Computed values

Within PET-MAD-S 1.6 (machine-learned potential), InAlPBi (No. 160) is found to have an E_f of -0.13 eV per atom.
NbTaSb₂ (No. 44) was studied in PET-MAD-S 1.6 (machine-learned potential), where its E_f equals -0.08 eV per atom.
MoW₂NbTe₈ (No. 187) was studied in r²SCAN (remark: doubtful: it includes the strain energy of another functional's geometry), where its E_f equals -0.24 eV per atom.
Within r²SCAN, GeSn₂ (No. 164) (remark: doubtful: it includes the strain energy of another functional's geometry) is found to have an E_f of 0.06 eV per atom.